Simulation summary

HSE06 on r2SCAN geometries gives an In atom (bonded to 6 O; 3.88 Å from the defect) at an O vacancy (charge 0; the missing O was bonded to 1 In, 1 Ga and 1 Zn; nearest metals Ga at 1.5 Å, Zn at 1.8 Å, In at 1.8 Å, In at 3.4 Å and Zn at 3.4 Å) in a-InGaZnO4 cooled at a rate of 3 × 10¹² K/s (remark: such values missed their lab check, which had only other elements; a learned potential made the glass) a C_Q(¹¹⁵In) of 213 MHz.
DFT (r2SCAN) gives an In atom (bonded to 5 O; to 6 O without the defect; 2.17 Å from the defect) at an O vacancy (charge +2; the missing O was bonded to 3 In and 1 Zn; nearest metals In at 2.0 Å, In at 2.2 Å, In at 2.6 Å, Zn at 2.8 Å and Zn at 2.9 Å) in amorphous In-Zn mixed oxide with a molar In-to-Zn ratio of 1:3 (remark: such values missed their lab check, which had only other elements; a learned potential made the glass; includes a lasting rearrangement of the glass) a C_Q(¹¹⁵In) of 146 MHz and a quadrupole asymmetry parameter η of 0.61.
DFT (r2SCAN) predicts that an In atom (bonded to 6 O at 2.07 to 2.37 Å) in amorphous In-Zn mixed oxide with a molar In-to-Zn ratio of 5:1 (defect-free, quenched sample 2) (remark: such values missed their lab check, which had only other elements; a learned potential made the glass) has a C_Q(¹¹⁵In) of -165 MHz and a quadrupole asymmetry parameter η of 0.83.
HSE06 on r2SCAN geometries predicts that an In atom (bonded to 5 O; 3.06 Å from the defect) at interstitial H (charge +1; as a hydroxyl; nearest metals Ga at 2.4 Å, In at 2.6 Å, In at 2.9 Å, In at 3.1 Å and In at 3.3 Å) in amorphous oxide with a metal composition of In:Ga:Zn = 10:1:1 (remark: such values missed their lab check, which had only other elements; a learned potential made the glass; includes a lasting rearrangement of the glass) has a C_Q(¹¹⁵In) of -213 MHz.
DFT (r2SCAN) gives an In atom (bonded to 5 O; 3.88 Å from the defect) at an O vacancy holding one H (charge +1; as H on metal; the missing O was bonded to 3 In; nearest metals In at 2.2 Å, In at 2.2 Å, In at 2.3 Å, In at 3.8 Å and In at 3.8 Å) in amorphous In2O3 (remark: such values missed their lab check, which had only other elements; a learned potential made the glass; the sign means little, as η is near 1) a C_Q(¹¹⁵In) of 89 MHz and a quadrupole asymmetry parameter η of 0.95.
r2SCAN with semicore states predicts that an In atom (bonded to 6 O at 2.07 to 2.53 Å) in amorphous In-Ga mixed oxide with a molar In-to-Ga ratio of 1:2 (defect-free, quenched sample 1) (remark: such values missed their lab check, which had only other elements; a learned potential made the glass) has a C_Q(¹¹⁵In) of 266 MHz.
DFT (r2SCAN) predicts that an In atom (bonded to 4 O at 2.04 to 2.15 Å) in amorphous In-Ga-Zn oxide (In:Ga:Zn = 4:2:3) (defect-free, quenched sample 4) (remark: such values missed their lab check, which had only other elements; a learned potential made the glass) has a C_Q(¹¹⁵In) of -212 MHz and a quadrupole asymmetry parameter η of 0.68.
r2SCAN with semicore states gives an In atom (bonded to 6 O at 2.13 to 2.47 Å) in amorphous In-Ga-Zn oxide (In:Ga:Zn = 4:1:1) (defect-free, quenched sample 1) (remark: such values missed their lab check, which had only other elements; a learned potential made the glass; the sign means little, as η is near 1) a C_Q(¹¹⁵In) of 191 MHz.
LAK on r2SCAN geometries gives an In atom (bonded to 6 O at 2.08 to 2.31 Å) in amorphous oxide with a metal composition of In:Ga:Zn = 2:1:1 (defect-free, quenched sample 3) (remark: such values missed their lab check, which had only other elements; a learned potential made the glass) a C_Q(¹¹⁵In) of 139 MHz.
LAK on r2SCAN geometries gives an In atom (with a share of the trapped electrons; neighbours O at 2.11, 2.16 and 2.34 Å; nearest metal Ga at 2.65 Å; 2.75 Å from the defect) at interstitial H (charge -1; as a hydroxyl; nearest metals Ga at 2.3 Å, In at 2.5 Å, In at 2.7 Å, In at 2.9 Å and Zn at 3.2 Å) in amorphous In-Ga-Zn oxide (In:Ga:Zn = 2:2:1) (remark: such values missed their lab check, which had only other elements; a learned potential made the glass; metals trap two of the electrons, and in HSE06 such forms are almost never as stable as charge +1; the sign means little, as η is near 1) a C_Q(¹¹⁵In) of 335 MHz and a quadrupole asymmetry parameter η of 0.95.
HSE06 on r2SCAN geometries predicts that an In atom (bonded to 5 O at 2.05 to 2.23 Å) in amorphous oxide with a metal composition of In:Ga:Zn = 5:1:3 (defect-free, quenched sample 3) (remark: such values missed their lab check, which had only other elements; a learned potential made the glass) has a C_Q(¹¹⁵In) of -173 MHz.
LAK on r2SCAN geometries gives an In atom (neighbours O at 2.06, 2.26, 2.30, 2.37 and 2.40 Å; H at 1.73 Å; nearest metal Ga at 2.94 Å; 1.73 Å from the defect) at an O vacancy holding one H (charge +1; as H on metal; the missing O was bonded to 4 In; nearest metals In at 2.1 Å, In at 2.2 Å, In at 2.3 Å, In at 3.0 Å and Ga at 3.3 Å) in amorphous In-Ga oxide (In:Ga = 3:1) (remark: such values missed their lab check, which had only other elements; a learned potential made the glass) a C_Q(¹¹⁵In) of -508 MHz and a quadrupole asymmetry parameter η of 0.30.
r2SCAN with semicore states gives an In atom (bonded to 5 O at 1.99 to 2.51 Å) in amorphous oxide with a metal composition of In:Ga:Zn = 3:1:1 (defect-free, quenched sample 3) (remark: such values missed their lab check, which had only other elements; a learned potential made the glass) a C_Q(¹¹⁵In) of -428 MHz.
LAK on r2SCAN geometries predicts that an In atom (bonded to 6 O; to 5 O without the defect; 3.88 Å from the defect) at interstitial H (charge -1; as H on metal; nearest metals In at 1.8 Å, In at 2.0 Å, In at 2.8 Å, In at 3.0 Å and In at 3.4 Å) in amorphous oxide with a metal composition of In:Ga:Zn = 3:1:2 (remark: such values missed their lab check, which had only other elements; a learned potential made the glass; usually not the lowest form at this charge; includes a lasting rearrangement of the glass) has a C_Q(¹¹⁵In) of 399 MHz.